amorphous InGaZnO4 of low density (5.24 g/cm³), O atom (bonded to 3 In and 1 Zn at 2.01 to 2.29 Å), defect-free, quenched sample 1 | r²SCAN with semicore states (remark: such values missed their lab check; a learned potential made the glass) | quadrupole coupling C_Q of ¹⁷O 2.03 MHz